{"formula": "Sb at the Mo(110)/α-Al2O3(0001) coincidence interface with Al-terminated α-Al2O3", "case": "energetically preferred site, 0.77 nm² of interface per solute atom, 11:4 surface cells matched at 7.1°, mismatch strain of 2.4% and -3.9% taken up by Al2O3", "xc": "DFT-r2SCAN", "remark": "an idealized interface, with no sites tried inside the Al2O3", "shortest Sb-Mo distance from the solute [Å]": 2.79, "shortest Sb-Al distance from the solute [Å]": 3.03, "shortest Sb-O distance from the solute [Å]": 3.48, "Bader charge of the Sb solute [e]": -0.58, "Voronoi volume of the Sb solute [Å³]": 19.4}